| compound | space group | theory | result |
|---|---|---|---|
| magnesium sesquicarbide | C2/m, No. 12 | r2SCAN | mean atomic volume 11 Å³ per atom |
| potassium zirconate | Pnma, No. 62 | r2SCAN | rigidity modulus 25 GPa; elastic modulus (E) 65 GPa |
| SbSe2 | C2/m | r2SCAN | rigidity modulus 10 GPa; elastic modulus (E) 27 GPa |
| Fe₂Hf₃Si₃ | Cmcm, No. 63 | PBEsol | formation energy from the elements -0.8 eV/atom |
| Au₂CdLa₂ | P4/mbm, No. 127 | r2SCAN | formation energy from the elements -0.8 eV/atom |
| As₂Mg₂Sr | P3̄m1, No. 164 | diffusion Monte Carlo on cohesion (with LDA's fixed nodes, against r²SCAN) | diffusion Monte Carlo correction to the cohesive energy -0.09 eV/atom |
| CdAsP | I212121 | r2SCAN | calculated density 5.06 g/cm^3; energy above the lowest-energy combination of other phases 30 meV per atom; cohesive energy 2.59 eV/atom |
| titanium tin carbide MAX phase | - | r2SCAN | electrical resistivity due to phonon scattering at 300 K in the direction of highest conductivity, calculated with r²SCAN 11.19 micro-ohm cm; maximum-to-minimum directional resistivity ratio from the r²SCAN functional 2.49; electrical resistivity due to phonon scattering at 77 K, calculated with Ziman's formula and the r2SCAN functional 1.40 micro-ohm cm; r2SCAN phonon-limited TCR at 300 K 0.419 % per K; τ_Drude (300 K, r2SCAN) 16.3 fs; r2SCAN plasma frequency 4.63 eV |